Formula; Symmetry; System; Method; Remark; Result
monoclinic I6MgPb2; C2/m; -; HSE06+D3; -; calculated VBM–CBM gap 3.18 eV
tetragonal Ge2NbSb2V; P4mm; neutral antisite vanadium on the niobium sublattice, 24-atom supercell, referenced to the pure elements; rev-vdW-DF2; doubtful: it includes the strain energy of another functional's geometry; E_form 0.50 eV
hexagonal IrNi2Zn3Zr3; P-62m; (10-10)-oriented surface, 18.3 Å thick; GGA-PBEsol; -; vacuum work function 3.88 eV
Mg2La8In; C2/m; (001) surface, 22.8 Å film; GGA-PBEsol; -; surface energy γ 0.95 J/m^2
Mg2CdSe3; Cc; -; MS0; -; average electron effective mass 0.21 m₀
hexagonal Pt5Sr; P6/mmm; neutral platinum monovacancy (8-fold site), 36 atoms/cell; GGA-PBEsol; -; DOS within ~0.4 eV of EF 0.718 states/eV per atom
trigonal FeMg2Se4Te4Zn5; P3m1; middle pair; r²SCAN; -; "a-axis length 8.415 angstrom; cell length c 13.97 angstrom; shortest Fe–Fe distance 5.776 angstrom"
orthorhombic Mg2O3V; Immm; -; r2SCAN+rVV10; -; max. atomic spin moment ms 2.270 μ_B
B3 lithium chloride; -; (110)-oriented surface, 7.7 Å thick; LAK; doubtful: it includes the strain energy of another functional's geometry; surface energy γ 0.32 J/m^2
RbRuF6; -; (11-20) film, about 8 Å thick, with Br for the outermost F; HSE06; -; calculated VBM–CBM gap 1.91 eV
tetragonal Ga2Ge3N8Zn3; P-4; neutral germanium monovacancy (site 2 of 2), 32 atoms/cell; M08-HX; -; "calculated E_LUMO − E_HOMO 2.887 eV; net magnetic moment of the simulation cell (spin only) 4 μ_B; max. atomic spin moment ms 0.554 μ_B"
tetragonal MoO6TaV; P-421m; (100)-oriented surface, 7.1 Å thick; HSE06; -; total magnetic moment per atom 0.22 μB/atom